DFT results

| formula | symmetry | functional | L* value | a* | CIELAB b* | C*_ab |
|---|---|---|---|---|---|---|
| TiRhPtAl | I-4m2 | r2SCAN | 78 | 0.00 | 2 | 2 |
| YPdIn | P-62m | r2SCAN | 76 | -5 | 0.00 | 5 |
| orthorhombic BaRh₅P₂ | Immm | r2SCAN | 79 | 0.00 | 3 | 3 |
| PdCu4Zn15 | P4/mmm | r2SCAN | 89 | 1 | 2 | 2 |
| tetragonal Mg₂Pd₉Ag | P4/mmm | r2SCAN | 82 | 3 | 0.00 | 3 |
| La3Rh2Sn4 | C2/m | r2SCAN | 74 | -1 | 2 | 3 |
| rhombohedral Zn₂GaAl₄ | R-3m | r2SCAN | 95 | -1 | -1 | 1 |
| cubic ScRhAuZn | F-43m | r2SCAN | 71 | 8 | 0.00 | 8 |